Computed values

Within r2SCAN+rVV10, initially bare NiAl(110), after adsorbing 17.3 N per nm² (0.92 nm² cell) (remark: a rebuilt layer, which a real surface needn't reach; from a provisional projection) is found to have a ⟨ICOHP⟩ of intact Al–Ni back bonds, before modification, surface Al sites taking up 4 added N of -1.40 eV and an average Al-Ni back-bond ICOHP after surface modification (unbroken bonds, surface Al with 4 added N) of -0.45 eV.
bare Ni(100) following sulfur adsorption, 8.3 × 10¹⁴ cm⁻² S added (periodic surface cell, 0.96 nm² in area) was studied in r2SCAN+rVV10 (remark: from a provisional projection), where its mean ICOHP of the intact Ni–Ni back bonds before modification, for surface Ni bonded to 2 S of the added atoms equals -1.15 eV and its mean ICOHP of remaining nickel–nickel back bonds after the modification at surface Ni attached to 2 added S equals -0.93 eV.